ScIn2N3 in No. 71 by DFT (PBEsol) => ε(0) 49.9